- RuB2-type OsB$_{2}$, point defect V$_{Os}^{0}$, calculated in a cell of 24 atoms: revPBE D(E) averaged from about 0.4 eV below to about 0.4 eV above E$_{F}$ 0.241 states/eV per atom
- GeGa$_{2}$Sb$_{2}$Te$_{7}$ (P3m1): r²SCAN D(E) averaged from about 0.4 eV below to about 0.4 eV above E$_{F}$ 0.294 states/eV per atom
- Sn$_{4}$S$_{4}$Se$_{3}$Te (P3m1), point defect Sn$_{S}^{0}$ (site 3 of 4), calculated in a cell of 36 atoms: PBE+D3(BJ) D(E) averaged from about 0.4 eV below to about 0.4 eV above E$_{F}$ 0.291 states/eV per atom
- SnPtSe$_{4}$, point defect Bi$_{Sn}$ in a sheet, 25% Bi substitution: GGA-PBE D(E) averaged from about 0.4 eV below to about 0.4 eV above E$_{F}$ 0.155 states/eV per atom
- Li$_{2}$AgIn (F$\bar{4}$3m), point defect Ag$_{Li}^{0}$ (next to 4 Ag and 4 Li), calculated in a cell of 32 atoms: revTPSS D(E) averaged from about 0.4 eV below to about 0.4 eV above E$_{F}$ 0.327 states/eV per atom
- Ta3Nb4VC2N6 (Cm): r²SCAN D(E) averaged from about 0.4 eV below to about 0.4 eV above E$_{F}$ 0.348 states/eV per atom, formation energy referenced to the Cm phases of Ta$_{3}$Nb$_{4}$VN$_{8}$ and Ta$_{3}$Nb$_{4}$VC$_{8}$ -22.23 meV atom⁻¹
- TaWSSe$_{3}$ (P3m1): PBE+D3(BJ) (remark: doubtful) D(E) averaged from about 0.4 eV below to about 0.4 eV above E$_{F}$ 0.378 states/eV per atom
- HfAl (P4/mmm), point defect V$_{Al}^{0}$, calculated in a cell of 32 atoms: GGA-PBE D(E) averaged from about 0.4 eV below to about 0.4 eV above E$_{F}$ 0.746 states/eV per atom